monoclinic FeCo3Si2 (C2/m, No. 12) by MACE-MPA-0 (machine-learned potential) (remark: doubtful) => lowest Γ-point phonon frequency excluding acoustic modes (imaginary reported as negative) 140.7 1/cm